Simulation summary

Crystal & Space group & Case & Theory & Remark & Result \\
\hline
NiSi(010) (clean surface, Pnma indexing, b = shortest axis) & - & surface Si atom (bonded to 4 Ni and Si, and to N of the adsorbate; 0.2 Å above the adsorbate-free surface's top heavy atom) beside reacted SiMe3(NHSiMe3) (split into C3H9Si (on Si) and C3H10NSi (on Si)), coverage 0.44 per nm² & PBEsol ΔSCF on r²SCAN+rVV10 geometries & its lab check passed, but had no case like this; the thin slab distorts; the surface is metastable, as it has a lower form; other products may be lower & Si 2p3/2 BE (vs. EF, one-point calibration to experiment) 99.74 eV; silicon 2p3/2 core-electron binding energy shift (ΔCEBE) from the same level in the substrate -0.02 eV \\
SiO₂ (amorphous, Si:OH = 6:1, model formula Si₃₆O₇₅H₆) & - & one NH3 molecule, at one cell's bottleneck, centred 2.04 Å from the nearest atom of the undisturbed glass, closest contact H to O 2.18 Å & rev-vdW-DF2 on r²SCAN+rVV10 geometries & not checked against measurements; the glass is a bond-switching model; one of the path's saddles is unconfirmed, so the barrier may be too low; a lower path may be missing & gas permeation barrier, taken as the maximum insertion energy along the easiest path through the glass with respect to the free gas 0.00 eV; ETS − E_min for diffusion (TS: highest point of the easiest path through the glass, min: lowest-energy site) 0.84 eV \\
bare InSb(110) & - & reaction Zn(C2H5)2(g) → ZnC2H5* + C2H5* (dissociative adsorption; ZnC2H5 goes to the Sb atom and C2H5 to the In atom) at two bonded surface atoms (bare In and bare Sb), 1.80 nm² cell & transition-state theory on rev-vdW-DF2//r²SCAN+rVV10 & r2SCAN+rVV10 missed its lab check on barriers & lg(k/s⁻¹), adsorbed state → TS, at 300 °C 7.5; lg(k/s⁻¹), adsorbed state → TS, at 400 °C 8.2; lg(k/s⁻¹), adsorbed state → TS, at 500 °C 8.7 \\
hydroxyl-terminated α-Al₂O₃(0001) (15.3 μ-OH/nm²) & - & band of the antisymmetric Si-C stretch of CH3 bonded to Si (mixed with the rock of CH3 bonded to Si; 2 modes per cell) at the reacting site after the step O-H* + SiMe3Cl → O-SiMe3* + HCl, 1.4 nm² cell & r²SCAN+rVV10 & the product may have lower forms & participation of the named motion in the band 65 % \\
amorphous In-Ga oxide (In:Ga = 2:1) & - & In atom (bonded to 5 O; 3.17 Å from the defect) at an O vacancy (charge 0; the missing O was bonded to 2 In and 1 Ga; nearest metals Ga at 1.5 Å, In at 1.9 Å, In at 2.4 Å, In at 3.2 Å and Ga at 3.3 Å) & HSE06 on r²SCAN geometries & such values missed their lab check, which had only other elements; a learned potential made the glass & indium-115 quadrupolar coupling C_Q 193 MHz \\
GaN (gallium mononitride) & - & oxygen–iron defect pair (O_N–Fe_Ga), charge 0, spin 2, about Cs symmetry & r²SCAN on HSE06 geometries & - & integrated spin density summed over all Fe sites 3.56 electrons; integrated spin density summed over all Ga sites 0.07 electrons; integrated spin density summed over all N sites 0.32 electrons; integrated spin density summed over all O sites 0.05 electrons \\
Ta (elemental tantalum) & Im-3m & Ti_Ta at the 71° mixed 1/2⟨111⟩ dislocation, Burgers vector 1/2⟨111⟩, line along ⟨111⟩, glide plane (110), one defect per 8.5 Å of line & PBEsol & the same calculation in r2SCAN missed its lab check & defect–dislocation binding energy, positive for attraction 0.38 eV \\
a-GaZnO (Ga:Zn = 1:1) & - & Ga atom (bonded to 4 O; 3.62 Å from the defect) at an O vacancy (charge +2; the missing O was bonded to 2 Ga and 1 Zn; nearest metals Ga at 2.7 Å, Ga at 3.2 Å, Ga at 3.3 Å, Zn at 3.4 Å and Ga at 3.5 Å) & r2SCAN & not checked against measurements; a learned potential made the glass; includes a lasting rearrangement of the glass; without the cell's charged background, about 0.2 eV higher per unit of positive charge; with the core hole its sign may differ & initial-state gallium 1s core-electron binding energy minus its mean value in the film without defects -0.27 eV; Ga 1s BE shift (initial state only, same atom, defective minus pristine) -0.01 eV \\
magnesium at the Σ5 (001) twist grain boundary in face-centered cubic iridium & - & substituting on the most open Ir site, one solute atom per 0.74 nm² & r2SCAN & this method missed its lab check & segregation energy relative to a substitutional site in bulk Ir (negative = favorable segregation) -0.50 eV \\
NbN (niobium(III) nitride) & Fm-3m & in shear on (111) along [1-10], other stresses relaxed & r2SCAN & in r2SCAN the structure is unstable, or nearly so, even before it's strained & small-strain shear modulus 134 GPa \\
m-HfO₂(-111) surface without adsorbates & - & band of the Si-O stretch of O bonded to two Hf and Si (one mode per cell) at the reacting site after the step SiCl4 → SiCl3* + Cl*, 1.3 nm² cell & r²SCAN+rVV10 & the product may have lower forms & average length of the stretching bonds 1.604 Å; bond-parallel Cartesian force constant k∥ between the two bonded atoms 29.4 eV/Å² \\
c-boron nitride & - & boron-site chromium, charge -1, spin 2, about Cs symmetry, nucleus: B with 4 N at 1.50 to 1.59 Å, 2.59 Å from the atom with the most spin & HSE06 & in a test radical the isotropic part was over 25% off the all-electron value & a_iso(¹¹B) 2.32 MHz; dipolar hyperfine coupling T of ¹¹B (A∥ = a_iso + 2T) 1.26 MHz \\
a-InGaO (In:Ga = 1:1) & - & O atom (bonded to 1 In and 2 Ga; 3.66 Å from the defect) at an O vacancy with one H 2.4 Å away (charge -1; as H on metal; the missing O was bonded to 1 In and 2 Ga; the metals nearest to the vacant site are Ga at 1.3 Å, In at 1.9 Å, Ga at 2.2 Å, Ga at 3.6 Å and In at 3.6 Å) & r2SCAN & not checked against measurements; a learned potential made the glass; metals trap two of the electrons, and in HSE06 such forms are almost never as stable as charge +1; without the cell's charged background, about 0.2 eV higher per unit of positive charge; with the core hole its sign may differ & initial-state oxygen 1s core-electron binding energy minus its mean value in the film without defects 0.23 eV; O 1s BE shift (initial state only, same atom, defective minus pristine) -0.21 eV \\
polar o-ZrO₂ with 12.5% of the cations replaced by Y and 3.12% of the O sites left vacant as compensation & - & clamped to the polar phase's (111) plane at +2% biaxial strain, in its own lowest orientation, one quasi-random Zr28Y4O62 cell & HSE06 on r²SCAN+rVV10 geometries & not checked against measurements; the best-oriented polar phase is strongly distorted & computed energy gap (counting any defect levels) 5.02 eV \\
zircon-type hafnium(IV) silicate & - & hafnium-site lanthanum, charge 0, spin 1/2, about C1 symmetry, nucleus: O with 1 Si at 1.64 Å and 2 Hf at 2.12 to 2.27 Å, 2.7 Å from the atom with the most spin & HSE06 & the defect's images may have set the spin's place & isotropic ¹⁷O HFCC -5.33 MHz; electron–nuclear dipolar coupling constant T for ¹⁷O (A∥ = A_iso + 2T) -2.16 MHz; e²qQ/h for ¹⁷O 3.34 MHz; quadrupolar asymmetry parameter ηQ 0.84; Voronoi spin population of the atom 0.011 electrons; spin-up minus spin-down s occupation in the atom's PAW sphere 0.001 electrons \\
fluorinated bixbyite In₂O₃(111), F areal density 3.4 × 10¹⁴ cm⁻² & - & reaction In(CH3COO)* + 2 F* → In vacancy + InF2(CH3COO)(g) at a top In atom (originally bonded to 3 O and 3 F), 1.78 nm² cell & ωB97M-V//r²SCAN+rVV10 & not checked against measurements; a state may be metastable & energy change on desorption of the etch product 6.25 eV \\
α-cristobalite SiO2(101) with 2.4 OSiMe3 and 2.4 OH per nm² & - & Sn atom (bonded to 4 Cl, and to O of the surface) of intact adsorbed SnCl4, coverage 0.61 per nm² & r²SCAN ΔSCF on r²SCAN+rVV10 geometries & not checked against measurements; one of several forms of this termination & initial-state term of ΔEB(Sn 3d5/2) relative to Sn attached to 4 Cl in SnCl₄ gas -0.82 eV \\
GaAs (gallium monoarsenide) & - & zinc–sulfur defect pair (Zn_Ga–S_As), charge 0, atom: S with 3 Ga at 2.44 Å and 1 Zn at 2.50 Å, part of the defect & r²SCAN ΔSCF & such values missed their lab check, which had only other elements; one k-point can split like atoms by about 0.3 eV & S 2p core-level shift with respect to S_As in the +1 charge state -0.37 eV; initial-state component of the S 2p XPS chemical shift, referenced to sulfur substituting for arsenic in the +1 charge state -0.44 eV; final-state relaxation contribution to the S 2p BE shift (reference: S on the As sublattice at charge +1) 0.07 eV \\
wet-chemical scission of the organosilicate low-k model compound Si(OH)F₂–CH₃ at its Si–C bond by F⁻ plus NH₄⁺ in aqueous medium & - & 3 further explicit waters, etchant at 1 mol/L, its parts already together, associative path & PBE0-D3(BJ)/SMD//B3LYP-D4 & this method missed its lab check & Gibbs energy of the third reaction intermediate (adduct) minus the summed Gibbs energies of the individual reactants at 25 °C 66.4 kJ/mol; Gibbs energy of the fourth transition state relative to the separated reactants (Si-C breaks and H transfer, 25 °C) 153.0 kJ/mol; Gibbs free energy change from the separated reactants to the product complex at 25 °C -83.7 kJ/mol \\
diamond-cubic Ge & Fd-3m & P on Ge's site next to interstitial O, at the measured lattice, charge +1, Cs symmetry, local vibrational mode: the 2nd highest of 4 & RPBE & - & harmonic vibrational frequency (64-site supercell, single k-point) 427 cm^-1 \\
AlN & P63mc & ordered alloy with Y on 1 of 8 Al sites, wurtzite structure, neutral Al7YN8 cell of symmetry P3m1 & r2SCAN & good to about 1 Å³ & solute-induced change in volume ΔV per atom of yttrium, referenced to the pure matrix 13.7 Å^3 \\
clean (0001) surface of cobalt & - & adsorbed product of the step B2H6 → H* + B2H5* (B2H6 dissociates at its B-H bond), coverage 1.19 per nm² & r²SCAN on r²SCAN+rVV10 geometries & the product may have lower forms & adsorbate-modified work function 4.90 eV \\
polar orthorhombic (Pca21) HfO₂ with Al on 6.25% of the cation sites and Ta on 6.25% of the cation sites & - & clamped to the polar phase's (001) plane at 0% biaxial strain, in its own lowest orientation, one quasi-random Hf28Al2Ta2O64 cell & LDA & not checked against measurements & min(apc, bpc, cpc) 4.941 Å; length of the middle pseudocubic axis 4.976 Å; longest cell edge in the pseudocubic setting 5.178 Å \\
Zr–N bond breaking by acid (H₃O⁺) hydrolysis at an oxidized zirconium nitride surface in water (cluster model: ZrF₃-NH₂) & - & 3 further explicit waters, etchant at 1 mol/L, hydrolysis & ωB97M-V/SMD//B3LYP-D4 & this method missed its lab check; the metal has fewer neighbors than in many solids, so may react far more easily than its film; the metal may hold too few waters; ωB97M-V's barriers on metals are below measured ones & activation free energy at 25 °C (largest rise from the reactants or any earlier minimum) 42.5 kJ/mol; log10 of the pseudo-first-order Eyring rate constant per bond in s⁻¹ at 25 °C and 1 mol/L etchant 5.3 \\